Computed values

compound, symmetry, method, heat of formation [eV per atom]
Hf₂Mg₂C, R-3m, PBEsol, -0.37